Simulation summary

When the oxidative addition reaction CoCl2 + H2O → CoH(OH)Cl2 in the gas phase is calculated with PBE0-D3(BJ)//ωB97X-D3(BJ) (remark: the same calculation in ωB97M-V missed its lab check on transition metals' reaction enthalpies; a species has a lower, rearranged form), the ΔrH(298 K) is 238.4 kJ/mol. When Au on a lattice site adjacent to vanadium in an interstitial position in Si-I (charge +1, spin 1/2, about C2v symmetry, nucleus: Si with 4 Si at 2.36 to 2.37 Å, 4.73 Å from the atom with the most spin, mean of 2 alike) is calculated with DD-PBE0 on HSE06 geometries (remark: the ground state is unsure; may be spin-contaminated; the isotropic part lacks core polarization), the isotropic hyperfine constant a(²⁹Si) is 19.2 MHz and the b(²⁹Si) (A∥ = a + 2b) is 3.71 MHz. We ran r²SCAN+rVV10 on the P_Se defect in ordered GeSe0.75S0.25 in No. 2 (ordered alloy, Wyckoff position 2i, coordinated by 3 Ge at an average distance of 2.56 Å) and found that its Q_Bader(P), q = -1 is -0.81 e. We ran binary-encounter-Bethe (BEB) theory on G0W0 levels//ωB97X-D3(BJ) on gaseous ZnMe2(NCMe) (name: (acetonitrile)dimethylzinc) (remark: not checked against measurements) and found that its electron-impact ionisation rate coefficient for Maxwellian electrons at kT = 2 eV is 4.7e-16 m³/s, its electron-impact ionisation rate coefficient for Maxwellian electrons at kT = 3 eV is 3.5e-15 m³/s, its electron-impact ionisation rate coefficient for Maxwellian electrons at kT = 5 eV is 2.2e-14 m³/s and its electron-impact ionisation rate coefficient for Maxwellian electrons at kT = 10 eV is 1.1e-13 m³/s. We ran r2SCAN meta-GGA on an O vacancy with added Cl near the interface of orthorhombic HfO2(100) on amorphous SiO2 (0.3 Å into the orthorhombic HfO2 from interface 1) (remark: one site in one model; the passivant doesn't stay bonded at the defect; its depth differs with its charge; not checked against measurements) and found that its binding energy (positive if bound) relative to a free Cl atom (Fermi level at the VBM of orthorhombic HfO2) is 1.67 eV. When a substrate-free Hf0.5Zr0.5O2 film 6 cation layers thick, cut parallel to the (101) plane of the tetragonal P42/nmc crystal (indexed on a 3.6 × 3.6 × 5.2 Å cell, Hf and Zr in alternate planes, with 2 H2O taken up on each face, doped with 1 Ge for Hf per 45 Å² cell, dopants in the second cation layer at the face with the higher vacuum level before doping) is calculated with r²SCAN+rVV10 (remark: this method missed its lab check), the Ge segregation energy relative to the film centre, negative when favourable is -0.266 eV per Ge. When an H atom (neighbours Ga at 1.80 Å (which has 4 O), In at 1.84 Å (4 O); nearest O at 2.30 and 2.43 Å) at an O vacancy holding one H (charge +1; as H on metal; the missing O was bonded to 1 In and 2 Ga; nearest metals Ga at 1.6 Å, In at 2.1 Å, Ga at 2.1 Å, In at 3.5 Å and Ga at 3.7 Å) in amorphous In-Ga mixed oxide with a molar In-to-Ga ratio of 1:1 is calculated with r2SCAN meta-GGA (remark: such values missed their lab check, which had only other elements; a learned potential made the glass), the ²H NMR quadrupolar coupling parameter C_Q is 0.044 MHz and the asymmetry parameter of the nuclear quadrupole interaction is 0.63. We ran transition-state theory with Eckart tunneling on ωB97M-V//ωB97X-D3(BJ) on the vapor-phase ligand metathesis of W(CH3)6 with Si2H6 giving WH(CH3)5 and CH3SiH2SiH3 (remark: not checked against measurements) and found that its log10 k at 100 °C (high-pressure limit, k in cm³ molecule⁻¹ s⁻¹) is -24.7, its log10 k at 200 °C (high-pressure limit, k in cm³ molecule⁻¹ s⁻¹) is -22.9, its log10 k at 300 °C (high-pressure limit, k in cm³ molecule⁻¹ s⁻¹) is -21.7 and its log10 k at 400 °C (high-pressure limit, k in cm³ molecule⁻¹ s⁻¹) is -20.8. When dicobalt hexacarbonyl tert-butylacetylene adsorbed on amorphous Al2O3 with 7.2 F per nm² (coverage 0.45 per nm², intact) is calculated with r²SCAN+rVV10 (remark: one small patch, and a learned potential made the glass; the surface is metastable, as it has a lower form), the Bader net charge on the adsorbed molecule or its fragments is 0.01 e and the adsorption-induced vacuum level shift is -0.39 eV. When the Mn_In defect in ordered In0.25Al0.75P in No. 215 (atomically ordered alloy) is calculated with DD-RSH-CAM (remark: a charge may not be stable; this method missed its lab check on levels), the emission FWHM at room temperature for electron capture in charge state 0 is 0.24 eV. When C diffusing interstitially in Zr in No. 194 (highest saddle point for diffusion in the (001) plane, C coordinated by 6 Zr) is calculated with r2SCAN meta-GGA, the minimum C-Zr distance is 2.17 Å, the C offset from the nearest ideal Zr position is 1.65 Å and the C jump distance is 1.61 Å. When an N atom (in C2H10N3Si; bonded to 2 C and Si) of the adsorbed product of the step N-SiH(NMe2)2* + N2H4 → N-SiH(NMe2)(NHNH2)* + HNMe2 (earlier: SiH(NMe2)3 binds at N-H and loses NMe2 as HNMe2) on (0001) face of beta-Si3N4 bearing 6.0 NH2 and 6.0 NH species per square nanometre (surface coverage 0.67 nm⁻²) is calculated with HSE06 ΔSCF on r²SCAN+rVV10 geometries (remark: its lab check passed, but had no case like this; the product may have lower forms), the N 1s BE (vs. E_vac of the adsorbate-free surface, one-point calibration to experiment) is 402.78 eV and the N 1s core-level shift with respect to the substrate line is 2.34 eV. When the reactant complex of the gas-phase ligand exchange TiCpCl3 + Al(CH3)3 → Ti(CH3)Cl3 + Al(CH3)2Cp (spin singlet) is calculated with ωB97X-D3(BJ), the Ti-C internuclear distance for the bond broken in going from reactants to products is 2.31 Å, the MBO of the Ti–C bond that breaks in the reaction is 2.24, the Al-C internuclear distance for the bond broken in going from reactants to products is 1.97 Å, the MBO of the Al–C bond that breaks in the reaction is 1.05, the Ti–C distance (bond formed in the reaction) is 4.14 Å and the bond order (Mayer) of the Ti–C bond formed on going from reactants to products is 0.00. We ran RPBE + harmonic transition-state theory on rescaled rev-vdW-DF2 geometries and vibrations on outward diffusion of C at the Ru(10-11) surface (1.5 C atoms/nm², from its most stable site 2.15 to 4.3 Å deep to that up to 2.15 Å deep) (remark: the same calculation in rev-vdW-DF2 missed its lab check) and found that its base-10 logarithm of the rate constant in s⁻¹ at 200 °C is -3.3, its base-10 logarithm of the rate constant in s⁻¹ at 300 °C is -0.5 and its base-10 logarithm of the rate constant in s⁻¹ at 400 °C is 1.5. When the etch step (*Ge)2(*SiH)Ge• + SF6(g) → (*Ge)2(*SiH)GeF + SF5(g) (the dangling bond taking F from SF6) on Si0.5Ge0.5(100)-(2×1), with one H on each dimer atom (1.22 nm² cell) is calculated with HSE06-D3(BJ)//r²SCAN+rVV10 with a ωB97M-V cluster correction (remark: r2SCAN+rVV10 missed its lab check on barriers; one random arrangement of the alloy; semilocal DFT tends to lower or remove radicals' barriers), the forward barrier from the adsorbed state is 0.88 eV, the transition-state energy relative to the separated reactants is 0.65 eV, the backward activation energy Ea,b (adsorbed products as reference) is 1.37 eV and the overall activation energy (maximum energy rise from any state to any later state, desorption included) is 0.88 eV. We ran r2SCAN meta-GGA on interstitial oxygen near the interface between amorphous HfO2 and the underlying amorphous Al2O3 (5.8 Å from interface 1 inside amorphous HfO2, coordinated by 3 Hf + 1 O in the +2 charge state and by 4 Hf in the -2 state, Fermi level at the a-HfO2 valence-band maximum, isolated O2 molecule as reference) (remark: one site in one model; includes a wider rearrangement of the stack; the defect moves or rebonds away from this site; not converged with the cell's size; its depth differs with its charge; not checked against measurements) and found that its formation energy for a defect charge of -1 is 1.33 eV and its formation energy for a defect charge of -2 is 1.64 eV. When the Mo_Ti defect in tetragonal TiSrO3 in No. 140 (μ_tot(q = 0) = 2 μB, μ_tot(q = -1) = 3 μB) is calculated with DD-r²SCAN (remark: depends on the cell's size; may include a distortion of the host itself), the (−/0) thermodynamic transition level above the valence band edge is 3.08 eV and the (−/0) thermodynamic transition level below the conduction band edge is 0.67 eV. We ran HSE06 on r²SCAN geometries on an O atom (bonded to 2 In and 2 Ga at 1.84 to 2.52 Å) in amorphous In-Ga mixed oxide with a molar In-to-Ga ratio of 1:5 (undefected host, quenched structure no. 3) (remark: such values missed their lab check; a learned potential made the glass) and found that its C_Q(¹⁷O) is 3.59 MHz. When the N_O–Sr_Hf center in monoclinic HfO2 in No. 14 (charge state -1, at the O site coordinated by 3 Hf at 2.04–2.14 Å) is calculated with r2SCAN meta-GGA (remark: such values missed their lab check), the initial-state O 1s core-level shift ΔEB with respect to the perfect crystal for the atom at 2.5 Å from the defect centre is -0.51 eV, the O 1s BE shift vs. the defect-free crystal in the initial-state approximation (single atom 2.7 Å from the defect centre, 3rd highest in value of 3 environments at this distance) is -0.91 eV, the initial-state O 1s core-level binding energy shift relative to the pristine crystal for an atom 2.7 Å from the defect center (2nd highest value among 3 inequivalent site types at that distance) is 0.20 eV, the oxygen 1s initial-state core-level shift (CLS) in binding energy with respect to the pristine crystal, for the one atom with the highest value among 3 inequivalent types 2.7 Å from the center of the defect is 1.86 eV, the initial-state O 1s core-level binding-energy shift relative to the perfect crystal (single atom 3.0 Å from the defect center, lower value of the 2 inequivalent sites at that distance) is -0.39 eV and the O 1s BE shift vs. defect-free bulk in the initial-state approximation (single atom 3.0 Å from the defect centre, higher-valued of 2 environments at this distance) is 0.22 eV. When the N_O–Y_Zr center in monoclinic ZrO2 (charge +1, spin 1/2, on the O site with 3 Zr at a mean 2.09 Å, about C1 symmetry, nucleus: N with 1 O at 1.38 Å, 2 Zr at 2.17 to 2.28 Å and 1 Y at 3.02 Å, part of the defect and with the most spin) is calculated with DD-PBE0 on HSE06 geometries, the a_iso(¹⁴N) is 29.7 MHz, the dipolar hyperfine coupling T of ¹⁴N (A∥ = A_iso + 2T) is 39.4 MHz, the ¹⁴N quadrupole coupling constant e²qQ/h is -6.76 MHz and the atomic spin population (Voronoi partitioning) is 0.766 electrons. We ran G0W0@ωB97X-D3(BJ)//ωB97X-D3(BJ) on gaseous W(CO)5 (name: pentacarbonyltungsten) (remark: not checked against measurements) and found that its electron binding energy of occupied level 7, numbered downward from the highest with degenerate levels taken together is 16.0 eV, its electron binding energy of occupied level 8, numbered downward from the highest with degenerate levels taken together is 16.6 eV, its electron binding energy of occupied level 9, numbered downward from the highest with degenerate levels taken together is 18.2 eV, its electron binding energy of occupied level 10, numbered downward from the highest with degenerate levels taken together is 18.9 eV, its electron binding energy of occupied level 11, numbered downward from the highest with degenerate levels taken together is 19.4 eV and its electron binding energy of occupied level 12, numbered downward from the highest with degenerate levels taken together is 33.7 eV. We ran r²SCAN on HSE06 geometries on the Ge_Al–N_i center in wurtzite AlN in No. 186 (charge -1, spin 1/2, about Cs symmetry, nucleus: Al with 4 N at 1.87 to 1.89 Å, 3.21 Å from the atom with the most spin, mean of 2 alike) (remark: this charge is never the stable one) and found that its ²⁷Al quadrupolar coupling constant is 1.69 MHz and its atomic spin population (Voronoi partitioning) is 0.009 electrons. When the recoil ejection of MoN from the surface of (110)-oriented molybdenum with 7.2 × 10¹⁴ nitrogen atoms/cm² added to its bare surface (recoil of 16.71 eV along the outward normal given to the entire MoN group with the ligands it shares with neighbours, 10 Mo–Mo, 1 Mo–N and 2 N–Mo bonds to the surface, Mo 1.01 Å beneath the top atom, cell area 0.84 nm², 0 K, one trajectory, leaving fragment counted as the kicked atoms and ligands that stayed on, excluding any that detached) is calculated with r²SCAN molecular dynamics, the KE_⊥ of the departing fragment at 92.17 fs is 4.99 eV, the KE_⊥ of the departing fragment at 111.72 fs is 2.96 eV, the KE_⊥ of the departing fragment at 132.5 fs is 4.18 eV and the KE_⊥ of the departing fragment at 151.83 fs is 2.37 eV. We ran rev-vdW-DF2 with HSE06 band edges on the Mn_Zr defect in TiZrPb2O6 in No. 160 (chemical potentials referenced to the elemental phases) (remark: not checked against measurements) and found that its defect formation enthalpy with the Fermi energy at midgap is 4.98 eV and its most stable charge state with the Fermi level at midgap is 0.00 e.